{"compound": "Ge–Ge bond rupture on HF2⁻ attack in aqueous medium (germanium represented by the cluster GeH2(GeH3)–GeH3)", "system": "1 M etchant, no further explicit water, direct path not via an adduct", "method": "PBE0-D3(BJ)/SMD//B3LYP-D4", "remark": "this method missed its lab check; the change with temperature is unreliable; with so few waters the barrier may be far off; ωB97M-V's barriers for Ge and SiGe are far above those from measured etch rates", "base-10 logarithm of the per-bond Eyring rate in s⁻¹ at 80 °C and an etchant concentration of 1 mol L⁻¹": -8.1}
{"compound": "pristine β-Si3N4(0001)", "system": "C atom (bonded to 4 F) of intact adsorbed CF4, θ = 0.67 nm⁻²", "method": "r2SCAN on r2SCAN+rVV10 geometries", "remark": "the surface is metastable, as it has a lower form; at best metastable, as a reacted form is lower; less sure, as electrons probably drifted into a level that the hole pulls down", "atoms-in-molecules (AIM) charge on C with the core vacancy present and its charge counted [e]": 1.49, "Bader electrons gained by the adsorbate upon core-hole creation (overestimates the charge transfer)": 0.43}
{"compound": "wurtzite ZnO", "space_group": "P6_3mc", "system": "Li_{i}-Mg_{Zn}, charge +1, Cs symmetry, local vibrational mode: the highest of 5", "method": "PBEsol at r2SCAN's lattice", "remark": "its lab check passed, but had no case like this; may lie within the host's longitudinal optical band", "ω_harm [cm⁻¹]": 576}
{"compound": "OH/H-terminated Si(100)-(2×1) (one of each per dimer, all OH on the same side of the dimer row)", "system": "band of the antisymmetric Mo-O stretch of O bonded to Mo (one mode per cell) at the reacting site after the step O-H* + O-MoO2Cl* → (O)2MoO2* + HCl (earlier: MoO2Cl2 binds at O-H and loses Cl as HCl), computational cell 1.2 nm² in area", "method": "DFT (PBEsol)", "remark": "not checked against measurements; the product may have lower forms; rough, from few k-points", "per-cell infrared absorption intensity summed over x and y in the surface plane [km/mol]": 200}